{"compound": "RbKTiCl6", "space_group": "I-4", "system": "on the lattice of RbKZrCl6", "method": "PBEsol", "elastic constant C33 [GPa]": 8.28, "elastic constant C44 [GPa]": 1.65, "isotropic Poisson ratio (VRH)": 0.297, "speed of sound (longitudinal, polycrystalline) [km/s]": 1.959, "transverse elastic wave velocity in the polycrystal [km/s]": 1.052, "Debye temperature from elastic constants [K]": 114.4}